We ran LAK on r2SCAN geometries on an O atom (bonded to 3 In and 1 Ga; 3.29 Å from the defect) at an O vacancy (charge 0; the missing O was bonded to 2 In and 1 Ga; nearest metals Ga at 1.1 Å, In at 2.0 Å, In at 3.0 Å, Zn at 3.2 Å and In at 3.6 Å) in a-InGaZnO<sub>4</sub> (cooling rate 270 K/ps) (remark: such values missed their lab check; a learned potential made the glass; includes a lasting rearrangement of the glass) and found that its quadrupole coupling C_Q of ¹⁷O is -2.23 MHz.
We ran r²SCAN on an O atom (bonded to 3 In at 2.04 to 2.14 Å) in amorphous In-Ga-Zn oxide (In:Ga:Zn = 2:2:1) (defect-free, quenched sample 8) (remark: such values missed their lab check; a learned potential made the glass) and found that its quadrupole coupling C_Q of ¹⁷O is 5.04 MHz and its field-gradient asymmetry η is 0.46.
When an O atom (neighbours Ga at 1.92 Å (which has 4 O), In at 2.15 Å (5 O), Ga at 2.18 Å (5 O), In at 2.19 Å (5 O); 2.5 Å from the defect) at an O vacancy (charge +2; the missing O was bonded to 1 In and 2 Ga; nearest metals In at 2.2 Å, Ga at 2.7 Å, Ga at 2.8 Å, In at 3.3 Å and Ga at 3.5 Å) in amorphous oxide with a metal composition of In:Ga:Zn = 1:4:1 is calculated with HSE06 on r2SCAN geometries (remark: such values missed their lab check; a learned potential made the glass; the sign means little, as η is near 1), the quadrupole coupling C_Q of ¹⁷O is -3.69 MHz and the field-gradient asymmetry η is 0.92.
When an O atom (bonded to 3 In and 1 Zn; 2.98 Å from the defect) at interstitial H (charge -1; as H on metal; nearest metals Zn at 1.7 Å, In at 2.0 Å, In at 3.0 Å, Zn at 3.1 Å and In at 3.5 Å) in amorphous oxide with a metal composition of In:Ga:Zn = 5:1:3 is calculated with LAK on r2SCAN geometries (remark: such values missed their lab check; a learned potential made the glass; usually not the lowest form at this charge), the quadrupole coupling C_Q of ¹⁷O is -3.49 MHz.
We ran HSE06 on r2SCAN geometries on an O atom (bonded to 1 In, 1 Ga and 1 Zn; 3.74 Å from the defect) at interstitial H (charge -1; as H on metal; nearest metals Zn at 1.6 Å, Zn at 1.7 Å, Ga at 2.3 Å, Zn at 2.8 Å and In at 3.1 Å) in amorphous oxide with a metal composition of In:Ga:Zn = 1:3:6 (remark: such values missed their lab check; a learned potential made the glass; usually not the lowest form at this charge) and found that its quadrupole coupling C_Q of ¹⁷O is 5.39 MHz.
We ran LAK on r2SCAN geometries on an O atom (bonded to 2 In and 1 Ga; 3.44 Å from the defect) at interstitial H (charge -1; as H on metal; nearest metals In at 1.8 Å, In at 2.6 Å, In at 3.2 Å, In at 3.4 Å and Ga at 3.4 Å) in amorphous oxide with a metal composition of In:Ga:Zn = 1:2:1 (remark: such values missed their lab check; a learned potential made the glass; usually not the lowest form at this charge) and found that its quadrupole coupling C_Q of ¹⁷O is 3.95 MHz.
When an O atom (bonded to 3 Ga; 3.18 Å from the defect) at interstitial H (charge +1; as a hydroxyl; nearest metals Ga at 2.4 Å, Ga at 2.5 Å, Ga at 2.8 Å, Ga at 3.3 Å and Ga at 3.3 Å) in Ga<sub>2</sub>O<sub>3</sub> (amorphous) is calculated with HSE06 on r2SCAN geometries (remark: such values missed their lab check; a learned potential made the glass; includes a lasting rearrangement of the glass), the quadrupole coupling C_Q of ¹⁷O is 5.77 MHz.
When an O atom (of a hydroxyl; neighbours Zn at 1.97 Å (which has 4 O), Ga at 2.18 Å (5 O), In at 2.26 Å (6 O); H at 1.009 Å; 1.01 Å from the defect) at interstitial H (charge -1; as a hydroxyl; nearest metals Ga at 2.4 Å, Zn at 2.5 Å, Zn at 2.5 Å, In at 2.5 Å and Zn at 2.6 Å) in amorphous oxide with a metal composition of In:Ga:Zn = 2:1:3 is calculated with LAK on r2SCAN geometries (remark: such values missed their lab check; a learned potential made the glass; it may ionize in a larger cell; metals trap two of the electrons, and in HSE06 such forms are almost never as stable as charge +1; includes a lasting rearrangement of the glass), the quadrupole coupling C_Q of ¹⁷O is -3.98 MHz and the field-gradient asymmetry η is 0.48.
We ran LAK on r2SCAN geometries on an O atom (bonded to 4 In; 3.41 Å from the defect) at interstitial H (charge -1; as H on metal; nearest metals In at 1.9 Å, In at 2.0 Å, Ga at 3.0 Å, In at 3.1 Å and In at 3.4 Å) in amorphous InGaO_x (In/Ga = 3/1) (remark: such values missed their lab check; a learned potential made the glass; usually not the lowest form at this charge; includes a lasting rearrangement of the glass) and found that its quadrupole coupling C_Q of ¹⁷O is 2.11 MHz.
When an O atom (bonded to 3 In; 3.97 Å from the defect) at interstitial H (charge -1; as H on metal; nearest metals In at 1.8 Å, In at 2.0 Å, In at 3.1 Å, In at 3.4 Å and In at 3.4 Å) in In<sub>2</sub>O<sub>3</sub> (amorphous) is calculated with LAK on r2SCAN geometries (remark: such values missed their lab check; a learned potential made the glass; usually not the lowest form at this charge; includes a lasting rearrangement of the glass), the quadrupole coupling C_Q of ¹⁷O is 2.35 MHz.
We ran r²SCAN on an O atom (bonded to 4 In; 2.70 Å from the defect) at interstitial H (charge -1; as H on metal; nearest metals In at 1.9 Å, In at 1.9 Å, In at 2.8 Å, In at 3.0 Å and In at 3.3 Å) in amorphous InGaO_x (In/Ga = 2/1) (remark: such values missed their lab check; a learned potential made the glass; usually not the lowest form at this charge; includes a lasting rearrangement of the glass) and found that its quadrupole coupling C_Q of ¹⁷O is 2.59 MHz and its field-gradient asymmetry η is 0.87.
We ran HSE06 on r2SCAN geometries on an O atom (bonded to 1 In and 2 Ga; 1.70 Å from the defect) at interstitial H (charge -1; as a hydroxyl; nearest metals Ga at 2.5 Å, Ga at 2.5 Å, Ga at 2.5 Å, In at 2.5 Å and Ga at 3.1 Å) in amorphous InGaO_x (In/Ga = 1/1) (remark: such values missed their lab check; a learned potential made the glass; metals trap two of the electrons, and in HSE06 such forms are almost never as stable as charge +1; includes a lasting rearrangement of the glass; the sign means little, as η is near 1) and found that its quadrupole coupling C_Q of ¹⁷O is 3.90 MHz.
We ran HSE06 on r2SCAN geometries on an O atom (bonded to 1 In and 2 Zn; 3.29 Å from the defect) at interstitial H (charge +1; as a hydroxyl; nearest metals Zn at 2.6 Å, In at 2.7 Å, Zn at 2.8 Å, In at 2.9 Å and In at 3.2 Å) in amorphous InZnO_x (In/Zn = 5/1) (remark: such values missed their lab check; a learned potential made the glass) and found that its quadrupole coupling C_Q of ¹⁷O is 5.54 MHz.
We ran r2SCAN with semicore states on an O atom (bonded to 4 Zn at 1.95 to 2.14 Å) in amorphous oxide with a metal composition of In:Ga:Zn = 1:1:2 (undefected host, quenched structure no. 2) (remark: such values missed their lab check; a learned potential made the glass) and found that its quadrupole coupling C_Q of ¹⁷O is 3.23 MHz.
When an O atom (bonded to 1 In and 2 Ga; to 1 In and 3 Ga without the defect; 3.58 Å from the defect) at interstitial H (charge +1; as a hydroxyl; nearest metals Ga at 2.5 Å, Ga at 2.6 Å, In at 2.7 Å, Ga at 2.7 Å and In at 2.9 Å) in amorphous InGaO_x (In/Ga = 1/2) is calculated with r²SCAN (remark: such values missed their lab check; a learned potential made the glass; includes a lasting rearrangement of the glass), the quadrupole coupling C_Q of ¹⁷O is 3.52 MHz and the field-gradient asymmetry η is 0.70.
We ran LAK on r2SCAN geometries on an O atom (bonded to 3 In and 1 Zn at 2.10 to 2.24 Å) in amorphous oxide with a metal composition of In:Ga:Zn = 3:1:1 (undefected host, quenched structure no. 3) (remark: such values missed their lab check; a learned potential made the glass) and found that its quadrupole coupling C_Q of ¹⁷O is 2.69 MHz.
We ran HSE06 on r2SCAN geometries on an O atom (bonded to 3 In and 1 Ga; 3.84 Å from the defect) at interstitial H (charge -1; as a hydroxyl; nearest metals Zn at 2.2 Å, In at 2.4 Å, In at 2.6 Å, In at 2.7 Å and Ga at 3.0 Å) in amorphous oxide with a metal composition of In:Ga:Zn = 3:1:2 (remark: such values missed their lab check; a learned potential made the glass; metals trap two of the electrons, and in HSE06 such forms are almost never as stable as charge +1) and found that its quadrupole coupling C_Q of ¹⁷O is -4.40 MHz.
When an O atom (bonded to 1 In, 1 Ga and 2 Zn; 3.20 Å from the defect) at an O vacancy holding two H (charge 0; as two H on metals; the missing O was bonded to 1 In and 3 Zn; nearest metals Zn at 1.9 Å, Zn at 1.9 Å, In at 2.1 Å, Zn at 2.2 Å and In at 3.6 Å) in amorphous oxide with a metal composition of In:Ga:Zn = 5:1:6 is calculated with LAK on r2SCAN geometries (remark: such values missed their lab check; a learned potential made the glass), the quadrupole coupling C_Q of ¹⁷O is -3.38 MHz.
When an O atom (bonded to 1 In, 1 Ga and 1 Zn; 3.96 Å from the defect) at interstitial H (charge +1; as a hydroxyl; nearest metals In at 2.3 Å, In at 2.6 Å, Zn at 2.6 Å, In at 2.6 Å and In at 2.8 Å) in amorphous In-Ga-Zn oxide (In:Ga:Zn = 4:1:1) is calculated with r²SCAN (remark: such values missed their lab check; a learned potential made the glass), the quadrupole coupling C_Q of ¹⁷O is 4.94 MHz and the field-gradient asymmetry η is 0.19.
We ran LAK on r2SCAN geometries on an O atom (bonded to 1 In and 3 Zn; 2.78 Å from the defect) at interstitial H (charge -1; as a hydroxyl; nearest metals In at 2.6 Å, In at 2.6 Å, Zn at 2.7 Å, Zn at 2.8 Å and Zn at 3.0 Å) in amorphous oxide with a metal composition of In:Ga:Zn = 2:1:2 (remark: such values missed their lab check; a learned potential made the glass; it may ionize in a larger cell; metals trap two of the electrons, and in HSE06 such forms are almost never as stable as charge +1; includes a lasting rearrangement of the glass) and found that its quadrupole coupling C_Q of ¹⁷O is 1.56 MHz.
When an O atom (bonded to 1 In, 1 Ga and 2 Zn; 3.27 Å from the defect) at an O vacancy holding one H (charge -1; as H on metal; the missing O was bonded to 1 Ga and 2 Zn; nearest metals Zn at 1.6 Å, Zn at 1.7 Å, Zn at 2.1 Å, Zn at 2.2 Å and Zn at 3.3 Å) in amorphous oxide with a metal composition of In:Ga:Zn = 1:1:4 is calculated with r²SCAN (remark: such values missed their lab check; a learned potential made the glass; it may ionize in a larger cell; metals trap two of the electrons, and in HSE06 such forms are almost never as stable as charge +1; includes a lasting rearrangement of the glass; the sign means little, as η is near 1), the quadrupole coupling C_Q of ¹⁷O is -3.25 MHz and the field-gradient asymmetry η is 0.93.
We ran HSE06 on r2SCAN geometries on an O atom (bonded to 1 In and 2 Ga; 3.19 Å from the defect) at interstitial H (charge -1; as H on metal; nearest metals Zn at 1.6 Å, In at 1.8 Å, In at 3.2 Å, In at 3.4 Å and Ga at 3.5 Å) in amorphous oxide with a metal composition of In:Ga:Zn = 2:1:1 (remark: such values missed their lab check; a learned potential made the glass; usually not the lowest form at this charge; includes a lasting rearrangement of the glass) and found that its quadrupole coupling C_Q of ¹⁷O is 4.69 MHz.
When an O atom (bonded to 1 In and 2 Ga; 3.91 Å from the defect) at interstitial H (charge +1; as a hydroxyl; nearest metals Ga at 2.4 Å, Zn at 2.6 Å, In at 2.6 Å, Ga at 2.7 Å and Zn at 2.9 Å) in amorphous oxide with a metal composition of In:Ga:Zn = 1:3:2 is calculated with LAK on r2SCAN geometries (remark: such values missed their lab check; a learned potential made the glass), the quadrupole coupling C_Q of ¹⁷O is 4.85 MHz.
We ran r²SCAN on an O atom (bonded to 2 In and 1 Ga; 2.85 Å from the defect) at an O vacancy holding one H (charge +1; as H on metal; the missing O was bonded to 1 In, 1 Ga and 1 Zn; nearest metals Ga at 2.0 Å, Zn at 2.0 Å, In at 2.2 Å, In at 3.2 Å and In at 3.3 Å) in amorphous oxide with a metal composition of In:Ga:Zn = 4:2:3 (remark: such values missed their lab check; a learned potential made the glass; includes a lasting rearrangement of the glass) and found that its quadrupole coupling C_Q of ¹⁷O is 5.35 MHz and its field-gradient asymmetry η is 0.38.
When an O atom (bonded to 3 In and 1 Zn; to 2 In and 1 Zn without the defect; 3.57 Å from the defect) at an O vacancy holding one H (charge -1; as H on metal; the missing O was bonded to 2 In and 2 Zn; nearest metals Zn at 1.9 Å, Zn at 2.0 Å, In at 2.2 Å, In at 2.4 Å and Zn at 3.3 Å) in amorphous InZnO_x (In/Zn = 1/2) is calculated with LAK on r2SCAN geometries (remark: such values missed their lab check; a learned potential made the glass; it may ionize in a larger cell; metals trap two of the electrons, and in HSE06 such forms are almost never as stable as charge +1), the quadrupole coupling C_Q of ¹⁷O is 3.05 MHz.
We ran HSE06 on r2SCAN geometries on an O atom (bonded to 1 Ga and 2 Zn; 3.81 Å from the defect) at interstitial H (charge -1; as a hydroxyl; nearest metals Ga at 2.5 Å, Ga at 2.5 Å, Zn at 2.5 Å, Zn at 2.6 Å and Zn at 2.8 Å) in amorphous GaZnO_x (Ga/Zn = 1/1) (remark: such values missed their lab check; a learned potential made the glass; metals trap two of the electrons, and in HSE06 such forms are almost never as stable as charge +1; the sign means little, as η is near 1) and found that its quadrupole coupling C_Q of ¹⁷O is 4.75 MHz.
We ran r²SCAN on an O atom (bonded to 4 Zn; 3.88 Å from the defect) at interstitial H (charge -1; as a hydroxyl; nearest metals Zn at 2.4 Å, Zn at 2.4 Å, Zn at 2.4 Å, Ga at 2.9 Å and Zn at 2.9 Å) in amorphous GaZnO_x (Ga/Zn = 1/5) (remark: such values missed their lab check; a learned potential made the glass; metals trap two of the electrons, and in HSE06 such forms are almost never as stable as charge +1) and found that its quadrupole coupling C_Q of ¹⁷O is 1.66 MHz and its field-gradient asymmetry η is 0.38.
When an O atom (bonded to 4 In; 3.00 Å from the defect) at an O vacancy (charge 0; the missing O was bonded to 3 In; nearest metals In at 1.4 Å, In at 2.1 Å, In at 2.2 Å, In at 3.2 Å and In at 3.6 Å) in amorphous oxide with a metal composition of In:Ga:Zn = 10:1:1 is calculated with HSE06 on r2SCAN geometries (remark: such values missed their lab check; a learned potential made the glass), the quadrupole coupling C_Q of ¹⁷O is -1.37 MHz.
We ran HSE06 on r2SCAN geometries on an O atom (bonded to 1 In, 1 Ga and 1 Zn; 3.90 Å from the defect) at interstitial H (charge -1; as H on metal; nearest metals In at 1.9 Å, In at 1.9 Å, Zn at 2.7 Å, In at 3.2 Å and In at 3.3 Å) in amorphous oxide with a metal composition of In:Ga:Zn = 3:2:1 (remark: such values missed their lab check; a learned potential made the glass; usually not the lowest form at this charge) and found that its quadrupole coupling C_Q of ¹⁷O is 5.20 MHz.